{"formula": "amorphous In-Zn oxide (In:Zn = 2:1)", "case": "Zn atom (bonded to 4 O at 1.94 to 2.10 Å), defect-free, quenched sample 3", "xc": "HSE06 on r2SCAN geometries", "remark": "such values missed their lab check; a learned potential made the glass", "quadrupole coupling C_Q of ⁶⁷Zn [MHz]": 41.9}
{"formula": "indium zinc oxide (amorphous, 1 In per 2 Zn)", "case": "Zn atom (bonded to 4 O at 1.90 to 2.05 Å), sample 3, generated by quenching, no defect introduced", "xc": "HSE06 on r2SCAN geometries", "remark": "such values missed their lab check; a learned potential made the glass", "quadrupole coupling C_Q of ⁶⁷Zn [MHz]": 21.3}
{"formula": "a-InGaZnO (In:Ga:Zn = 1:1:2)", "case": "Zn atom (bonded to 4 O; 2.51 Å from the defect) at interstitial H (charge +1; as a hydroxyl; nearest metals Zn at 2.5 Å, Zn at 2.5 Å, In at 2.7 Å, In at 2.7 Å and In at 2.7 Å)", "xc": "LAK on r2SCAN geometries", "remark": "such values missed their lab check; a learned potential made the glass; includes a lasting rearrangement of the glass", "quadrupole coupling C_Q of ⁶⁷Zn [MHz]": -31.5}
{"formula": "gallium zinc oxide (amorphous, 1 Ga per 5 Zn)", "case": "Zn atom (bonded to 3 O at 1.89 to 1.93 Å), sample 5, generated by quenching, no defect introduced", "xc": "HSE06 on r2SCAN geometries", "remark": "such values missed their lab check; a learned potential made the glass", "quadrupole coupling C_Q of ⁶⁷Zn [MHz]": 52.5}
{"formula": "gallium zinc oxide (amorphous, 2 Ga per 1 Zn)", "case": "Zn atom (bonded to 4 O at 1.91 to 2.09 Å), sample 8, generated by quenching, no defect introduced", "xc": "r²SCAN", "remark": "such values missed their lab check; a learned potential made the glass", "quadrupole coupling C_Q of ⁶⁷Zn [MHz]": 31.6, "field-gradient asymmetry η": 0.15}
{"formula": "gallium zinc oxide (amorphous, 1 Ga per 2 Zn)", "case": "Zn atom (bonded to 4 O; 2.53 Å from the defect) at interstitial H (charge +1; as a hydroxyl; nearest metals Ga at 2.4 Å, Zn at 2.4 Å, Zn at 2.5 Å, Zn at 2.9 Å and Zn at 3.0 Å)", "xc": "r²SCAN", "remark": "such values missed their lab check; a learned potential made the glass; includes a lasting rearrangement of the glass", "quadrupole coupling C_Q of ⁶⁷Zn [MHz]": 23.1, "field-gradient asymmetry η": 0.53}
{"formula": "amorphous In-Ga-Zn oxide (In:Ga:Zn = 1:1:4)", "case": "Zn atom (neighbours O at 1.93, 1.94 and 2.05 Å; H at 1.86 Å; nearest metal Zn at 2.91 Å; 1.86 Å from the defect) at an O vacancy holding one H (charge +1; as H on metal; the missing O was bonded to 2 In and 2 Zn; nearest metals In at 1.9 Å, Zn at 2.0 Å, Zn at 2.2 Å, In at 3.0 Å and Ga at 3.0 Å)", "xc": "HSE06 on r2SCAN geometries", "remark": "such values missed their lab check; a learned potential made the glass", "quadrupole coupling C_Q of ⁶⁷Zn [MHz]": 31.1, "field-gradient asymmetry η": 0.30}
{"formula": "a-InGaZnO (In:Ga:Zn = 2:1:3)", "case": "Zn atom (bonded to 3 O; 3.77 Å from the defect) at an O vacancy holding two H (charge +2; as one H on metal and a hydroxyl; the missing O was bonded to 3 In and 1 Zn; nearest metals In at 2.1 Å, In at 2.1 Å, Zn at 2.5 Å, In at 2.6 Å and Zn at 3.2 Å)", "xc": "r²SCAN", "remark": "such values missed their lab check; a learned potential made the glass", "quadrupole coupling C_Q of ⁶⁷Zn [MHz]": 50.2, "field-gradient asymmetry η": 0.71}
{"formula": "a-InGaZnO (In:Ga:Zn = 3:2:1)", "case": "Zn atom (bonded to 5 O and 1 H; to 5 O without the defect; 1.82 Å from the defect) at interstitial H (charge -1; as H on metal; nearest metals Zn at 1.7 Å, Zn at 1.8 Å, Ga at 3.1 Å, Zn at 3.1 Å and Ga at 3.2 Å)", "xc": "LAK on r2SCAN geometries", "remark": "such values missed their lab check; a learned potential made the glass; usually not the lowest form at this charge", "quadrupole coupling C_Q of ⁶⁷Zn [MHz]": 5.3}
{"formula": "a-InGaZnO (In:Ga:Zn = 5:1:6)", "case": "Zn atom (bonded to 4 O; 3.71 Å from the defect) at an O vacancy (charge 0; the missing O was bonded to 2 In and 1 Ga; nearest metals In at 1.6 Å, Ga at 1.7 Å, In at 2.4 Å, Zn at 3.3 Å and In at 3.6 Å)", "xc": "LAK on r2SCAN geometries", "remark": "such values missed their lab check; a learned potential made the glass; it may ionize in a larger cell", "quadrupole coupling C_Q of ⁶⁷Zn [MHz]": 19.9}
{"formula": "indium zinc oxide (amorphous, 1 In per 5 Zn)", "case": "Zn atom (bonded to 4 O; 3.50 Å from the defect) at interstitial H (charge +1; as a hydroxyl; nearest metals Zn at 2.4 Å, Zn at 2.4 Å, Zn at 2.5 Å, Zn at 2.6 Å and Zn at 2.7 Å)", "xc": "HSE06 on r2SCAN geometries", "remark": "such values missed their lab check; a learned potential made the glass; includes a lasting rearrangement of the glass", "quadrupole coupling C_Q of ⁶⁷Zn [MHz]": -7.2}
{"formula": "indium zinc oxide (amorphous, 5 In per 1 Zn)", "case": "Zn atom (bonded to 4 O at 1.94 to 2.04 Å), sample 5, generated by quenching, no defect introduced", "xc": "HSE06 on r2SCAN geometries", "remark": "such values missed their lab check; a learned potential made the glass; the sign means little, as η is near 1", "quadrupole coupling C_Q of ⁶⁷Zn [MHz]": 15.4}
{"formula": "amorphous InGaZnO4 (cooled at 270 K/ps)", "case": "Zn atom (bonded to 4 O; 2.47 Å from the defect) at two interstitial H from a split H2 (charge 0; as one H on metal and a hydroxyl; the metals nearest to either H are Zn at 1.7 Å, In at 2.1 Å, Zn at 2.5 Å, Zn at 2.5 Å and In at 2.7 Å)", "xc": "HSE06 on r2SCAN geometries", "remark": "such values missed their lab check; a learned potential made the glass", "quadrupole coupling C_Q of ⁶⁷Zn [MHz]": -21.6}
{"formula": "indium zinc oxide (amorphous, 1 In per 3 Zn)", "case": "Zn atom (bonded to 5 O and 1 H; to 5 O without the defect; 1.77 Å from the defect) at interstitial H (charge -1; as H on metal; nearest metals Zn at 1.7 Å, Zn at 1.8 Å, Zn at 2.4 Å, Zn at 3.0 Å and Zn at 3.3 Å)", "xc": "r²SCAN", "remark": "such values missed their lab check; a learned potential made the glass; it may ionize in a larger cell; usually not the lowest form at this charge", "quadrupole coupling C_Q of ⁶⁷Zn [MHz]": 11.2, "field-gradient asymmetry η": 0.80}
{"formula": "amorphous In-Ga-Zn oxide (In:Ga:Zn = 5:1:3)", "case": "Zn atom (bonded to 4 O; 2.86 Å from the defect) at an O vacancy holding one H (charge +1; as H on metal; the missing O was bonded to 2 In and 2 Zn; nearest metals Zn at 1.8 Å, In at 2.2 Å, In at 2.2 Å, Zn at 2.9 Å and Zn at 3.5 Å)", "xc": "r²SCAN", "remark": "such values missed their lab check; a learned potential made the glass", "quadrupole coupling C_Q of ⁶⁷Zn [MHz]": 21.0, "field-gradient asymmetry η": 0.36}
{"formula": "gallium zinc oxide (amorphous, 5 Ga per 1 Zn)", "case": "Zn atom (bonded to 4 O; 3.58 Å from the defect) at an O vacancy holding one H (charge +1; as H on metal; the missing O was bonded to 3 Ga; nearest metals Ga at 1.9 Å, Ga at 2.0 Å, Ga at 2.1 Å, Ga at 3.0 Å and Ga at 3.5 Å)", "xc": "HSE06 on r2SCAN geometries", "remark": "such values missed their lab check; a learned potential made the glass", "quadrupole coupling C_Q of ⁶⁷Zn [MHz]": -28.0}
{"formula": "a-InGaZnO (In:Ga:Zn = 2:3:1)", "case": "Zn atom (bonded to 5 O; 3.23 Å from the defect) at interstitial H (charge -1; as a hydroxyl; nearest metals Zn at 2.3 Å, Zn at 2.4 Å, Ga at 2.5 Å, Ga at 2.6 Å and Zn at 2.7 Å)", "xc": "HSE06 on r2SCAN geometries", "remark": "such values missed their lab check; a learned potential made the glass; metals trap two of the electrons, and in HSE06 such forms are almost never as stable as charge +1", "quadrupole coupling C_Q of ⁶⁷Zn [MHz]": -20.4}
{"formula": "a-InGaZnO (In:Ga:Zn = 1:3:2)", "case": "Zn atom (bonded to 4 O; 3.38 Å from the defect) at interstitial H (charge -1; as a hydroxyl; nearest metals Ga at 2.4 Å, Ga at 2.7 Å, Ga at 2.7 Å, In at 2.7 Å and In at 2.8 Å)", "xc": "LAK on r2SCAN geometries", "remark": "such values missed their lab check; a learned potential made the glass; metals trap two of the electrons, and in HSE06 such forms are almost never as stable as charge +1; the sign means little, as η is near 1", "quadrupole coupling C_Q of ⁶⁷Zn [MHz]": 17.3}
{"formula": "a-InGaZnO (In:Ga:Zn = 1:2:1)", "case": "Zn atom (bonded to 4 O; 3.27 Å from the defect) at interstitial H (charge -1; as a hydroxyl; nearest metals Ga at 2.3 Å, Ga at 2.3 Å, Zn at 2.8 Å, Zn at 3.0 Å and In at 3.0 Å)", "xc": "HSE06 on r2SCAN geometries", "remark": "such values missed their lab check; a learned potential made the glass; metals trap two of the electrons, and in HSE06 such forms are almost never as stable as charge +1; includes a lasting rearrangement of the glass", "quadrupole coupling C_Q of ⁶⁷Zn [MHz]": 18.1}
{"formula": "a-InGaZnO (In:Ga:Zn = 4:1:1)", "case": "Zn atom (bonded to 4 O; 3.50 Å from the defect) at an O vacancy holding two H (charge +2; as one H on metal and a hydroxyl; the missing O was bonded to 3 In; nearest metals In at 2.1 Å, In at 2.1 Å, In at 2.2 Å, In at 3.0 Å and In at 3.5 Å)", "xc": "LAK on r2SCAN geometries", "remark": "such values missed their lab check; a learned potential made the glass; the structure isn't a minimum in HSE06", "quadrupole coupling C_Q of ⁶⁷Zn [MHz]": -24.1}
{"formula": "a-InGaZnO (In:Ga:Zn = 1:3:6)", "case": "Zn atom (bonded to 3 O and 1 H; to 4 O without the defect; 1.72 Å from the defect) at an O vacancy holding two H (charge +2; as one H on metal and a hydroxyl; the missing O was bonded to 1 Ga and 3 Zn; nearest metals Ga at 1.6 Å, Zn at 2.1 Å, Zn at 2.1 Å, Zn at 2.6 Å and In at 3.4 Å)", "xc": "HSE06 on r2SCAN geometries", "remark": "such values missed their lab check; a learned potential made the glass", "quadrupole coupling C_Q of ⁶⁷Zn [MHz]": -24.8}
{"formula": "gallium zinc oxide (amorphous, 1 Ga per 1 Zn)", "case": "Zn atom (neighbours O at 1.87, 1.94 and 1.96 Å; nearest metal Zn at 2.85 Å; 2.32 Å from the defect) at interstitial H (charge +1; as a hydroxyl; nearest metals Zn at 2.3 Å, Zn at 2.3 Å, Ga at 2.4 Å, Zn at 2.5 Å and Ga at 3.0 Å)", "xc": "HSE06 on r2SCAN geometries", "remark": "such values missed their lab check; a learned potential made the glass", "quadrupole coupling C_Q of ⁶⁷Zn [MHz]": 50.5, "field-gradient asymmetry η": 0.60}
{"formula": "a-InGaZnO (In:Ga:Zn = 1:4:1)", "case": "Zn atom (neighbours O at 1.95, 1.97, 2.06 and 2.08 Å; nearest metal Ga at 3.05 Å; 3.1 Å from the defect) at an O vacancy (charge +2; the missing O was bonded to 1 In, 1 Ga and 1 Zn; nearest metals Ga at 2.0 Å, Zn at 2.3 Å, In at 2.8 Å, Ga at 3.1 Å and Zn at 3.1 Å)", "xc": "HSE06 on r2SCAN geometries", "remark": "such values missed their lab check; a learned potential made the glass; includes a lasting rearrangement of the glass", "quadrupole coupling C_Q of ⁶⁷Zn [MHz]": 22.7, "field-gradient asymmetry η": 0.75}
{"formula": "a-InGaZnO (In:Ga:Zn = 3:1:2)", "case": "Zn atom (bonded to 4 O; 3.60 Å from the defect) at an O vacancy (charge +2; the missing O was bonded to 1 In, 2 Ga and 1 Zn; nearest metals Zn at 2.2 Å, Ga at 2.3 Å, Ga at 2.4 Å, In at 2.5 Å and Zn at 3.4 Å)", "xc": "HSE06 on r2SCAN geometries", "remark": "such values missed their lab check; a learned potential made the glass", "quadrupole coupling C_Q of ⁶⁷Zn [MHz]": -21.0}